Cu$_{3}$Al$_{2}$InSe$_{6}$ (C2) by rVV10 → mass per unit volume 5.083 g/cm³, mean distance to the closest neighbouring atom 2.504 angstrom, lattice parameter a 12.57 angstrom, b 5.680 angstrom, unit-cell edge length c 8.005 angstrom, lattice angle β of the conventional cell 107.8 deg
TaTi$_{6}$Nb$_{5}$Al$_{12}$ (I4mm) by r2SCAN meta-GGA → mass per unit volume 5.306 g/cm³, mean distance to the closest neighbouring atom 2.820 angstrom, lattice parameter a 3.988 angstrom, unit-cell edge length c 49.46 angstrom, average distance from Nb to its 12 nearest neighbors 2.868 angstrom, average distance from Ta to its 12 nearest neighbors 2.865 angstrom
Sc4TaS2 (Cmcm) by r2SCAN meta-GGA → mass per unit volume 4.966 g/cm³, mean distance to the closest neighbouring atom 2.587 angstrom, lattice parameter a 3.436 angstrom, b 12.83 angstrom, unit-cell edge length c 12.89 angstrom, average distance from Ta to its 6 nearest neighbors 2.902 angstrom
Ag$_{8}$InGa$_{2}$ (Cm) by r2SCAN meta-GGA → mass per unit volume 9.653 g/cm³, mean distance to the closest neighbouring atom 2.860 angstrom, lattice parameter a 9.285 angstrom, b 4.039 angstrom, unit-cell edge length c 10.66 angstrom, lattice angle β of the conventional cell 106.0 deg
AlRh$_{7}$Ni$_{6}$Ag$_{2}$ (I-42m) by GGA-PBEsol → mass per unit volume 10.72 g/cm³, mean distance to the closest neighbouring atom 2.596 angstrom, lattice parameter a 5.213 angstrom, unit-cell edge length c 14.99 angstrom, average distance from Al to its 12 nearest neighbors 2.601 angstrom, average distance from Rh to its 12 nearest neighbors 2.614 angstrom
MnPt2O6 (P-31m) by r²SCAN+rVV10 → mass per unit volume 8.927 g/cm³, mean distance to the closest neighbouring atom 1.957 angstrom, lattice parameter a 5.274 angstrom, unit-cell edge length c 4.178 angstrom, average distance from Pt to its 6 nearest neighbors 2.023 angstrom
cadmium sulphide (P4$_{2}$/mnm) by GGA-PBEsol → mass per unit volume 4.595 g/cm³, mean distance to the closest neighbouring atom 2.498 angstrom, lattice parameter a 7.091 angstrom, unit-cell edge length c 4.154 angstrom, average distance from S to its 4 nearest neighbors 2.531 angstrom [observed: CdS (hexagonal, P63mc): density 4.83 g/cm³ (293 K)]
Sn4Ge4Se7S (P1) by r²SCAN+rVV10 → mass per unit volume 5.564 g/cm³, mean distance to the closest neighbouring atom 2.580 angstrom, lattice parameter a 4.560 angstrom, b 7.877 angstrom, unit-cell edge length c 11.22 angstrom, average distance from S to its 3 nearest neighbors 2.514 angstrom
CoAu5Sn2 (Pm) by GGA-PBEsol → mass per unit volume 14.48 g/cm³, mean distance to the closest neighbouring atom 2.657 angstrom, average distance from Sn to its 12 nearest neighbors 3.077 angstrom
Ta$_{2}$Nb$_{3}$Pt (Cmmm) by r2SCAN meta-GGA → mass per unit volume 13.27 g/cm³, mean distance to the closest neighbouring atom 2.795 angstrom, lattice parameter a 4.628 angstrom, b 13.52 angstrom, unit-cell edge length c 3.344 angstrom, average distance from Nb to its 8 nearest neighbors 2.830 angstrom
W$_{5}$MoNi$_{2}$ (P-4m2) by r2SCAN meta-GGA → mass per unit volume 16.16 g/cm³, mean distance to the closest neighbouring atom 2.509 angstrom, lattice parameter a 4.895 angstrom, unit-cell edge length c 4.856 angstrom, average distance from Ni to its 12 nearest neighbors 2.729 angstrom
RbCdBiCl$_{6}$ (P312) by HSE06 hybrid DFT → mass per unit volume 3.332 g/cm³, mean distance to the closest neighbouring atom 2.741 angstrom, lattice parameter a 7.021 angstrom, unit-cell edge length c 7.234 angstrom, average distance from Cl to its 2 nearest neighbors 2.689 angstrom
CuPtNi$_{2}$Al$_{4}$ (C2/m) by r2SCAN meta-GGA → mass per unit volume 7.894 g/cm³, mean distance to the closest neighbouring atom 2.503 angstrom, average distance from Cu to its 8 nearest neighbors 2.529 angstrom
Ba$_{3}$Mg$_{3}$CuAu$_{2}$ (P-62m) by r2SCAN meta-GGA → mass per unit volume 5.933 g/cm³, mean distance to the closest neighbouring atom 3.111 angstrom, lattice parameter a 8.331 angstrom, unit-cell edge length c 4.388 angstrom, average distance from Au to its 6 nearest neighbors 3.325 angstrom, average distance from Cu to its 6 nearest neighbors 2.843 angstrom
LiCd$_{2}$GaTe$_{4}$ (I-42m) by GGA-PBEsol → mass per unit volume 5.324 g/cm³, mean distance to the closest neighbouring atom 2.685 angstrom, lattice parameter a 6.408 angstrom, unit-cell edge length c 12.33 angstrom, average distance from Cd to its 4 nearest neighbors 2.797 angstrom
Zn$_{2}$HfSnO$_{6}$ (P2$_{1}$/c) by r2SCAN meta-GGA → mass per unit volume 7.816 g/cm³, mean distance to the closest neighbouring atom 2.021 angstrom, lattice parameter a 5.305 angstrom, b 5.365 angstrom, unit-cell edge length c 9.440 angstrom, lattice angle β of the conventional cell 124.0 deg